Computed values

r2SCAN+SOC predicts that CaHf3N4 (#194) has a density of states within about 0.4 eV of the Fermi level of 0.234 states/eV per atom.
vdW-DF2 predicts that a Cl dopant on a C site (site 3 of 3) in CrZrTaC3 (#44) (1 out of 15) has a density of states within about 0.4 eV of the Fermi level of 0.358 states/eV per atom, a spin polarisation near the Fermi level of 17.41 %, a net spin moment of the cell of 8.379 μB and a largest spin moment on one atom of 2.089 μB.
HSE06 hybrid DFT gives a Zr dopant on a Ti site (7-fold site) in Ti5Se4 (#87) (1 out of 15) a density of states within about 0.4 eV of the Fermi level of 0.538 states/eV per atom.
DFT (PBEsol) gives a neutral Y self-interstitial in Y2Pt3CuGa4 (#115) (30 atoms per supercell) (remark: doubtful: it relaxed to a cell whose proportions differ from the given one's by over 8%) a density of states within about 0.4 eV of the Fermi level of 0.472 states/eV per atom.
r2SCAN meta-GGA predicts that Zr4SnSe5Te5 (#156) has a density of states within about 0.4 eV of the Fermi level of 0.202 states/eV per atom.
DFT-LDA predicts that a Ga dopant on an In site in TiAl3-type Pd3In (1 out of 8) (remark: doubtful: the average over energy may be far from the value at the Fermi level itself, and can even change the other way) has a density of states within about 0.4 eV of the Fermi level of 0.547 states/eV per atom.
r2SCAN+SOC gives a W dopant on a Ti site in ZrTiPd2Cu2Al2 (#115) (1 out of 4) a density of states within about 0.4 eV of the Fermi level of 0.341 states/eV per atom.
r2SCAN+D3(BJ) gives CaLaPd5As2 (#123) a density of states within about 0.4 eV of the Fermi level of 0.285 states/eV per atom.